DFT results

formula & space group & case & functional & remark & mean electron mass [electron masses] \\
\hline
CaScInO4 & Cmc21 & - & DFT (PBEsol) & - & 0.43 \\
cubic Cs$_{2}$KMoBr$_{6}$ & #225 & - & DFT-LDA & - & 1.67 \\
monoclinic divanadium pentoxide & #14 & freestanding sheet, 1 layer & r²SCAN+D3(BJ) & - & 0.82 \\
cubic PdSnS & #198 & - & SCAN+rVV10 & doubtful: the gap is so narrow that the bands may be inverted & 1.21 \\
trigonal InGaSSe & #156 & freestanding sheet, 1 layer & DFT-LDA & - & 0.19 \\
monoclinic Si$_{3}$CO$_{8}$ & #5 & - & mTASK & - & 0.64 \\
tetragonal MgCu$_{2}$SiSe$_{4}$ & #121 & - & DFT (PBEsol) & - & 0.11 \\
Cu2Ge3O8 & C2/m & - & r²SCAN+D3(BJ) & not the ground state & 3.81 \\
monoclinic KYSiSe$_{3}$S & #4 & - & DFT (r2SCAN) & - & 1.13 \\
tetragonal magnesium selenate & #82 & - & hybrid DFT (HSE06) & - & 0.63 \\
triclinic Zr$_{3}$S$_{2}$TeSe$_{3}$ & #1 & - & r²SCAN+D3(BJ) & doubtful & 0.55 \\
orthorhombic GdSI & #59 & - & HSEsol & doubtful & 0.69 \\